| crystal | system | theory | remark | shortest vacancy–Zr distance after geometry optimization [Å] | shortest vacancy–O distance after geometry optimization [Å] |
|---|---|---|---|---|---|
| shorted FeCAP made of (111)-oriented Pca21 ZrO2 and Ru(0001) electrodes | 6 cation planes thick, hcp Ru strained to fit the film, abrupt single-domain model, polarization counted from cubic fluorite, polarized from bottom to top, with one O vacancy just above cation plane 4 from the bottom (by its place in the cubic fluorite), on a site that is fourfold in the bulk, one per 46 Å², neutral cell | r2SCAN+rVV10 | not checked against measurements | 2.16 | 2.43 |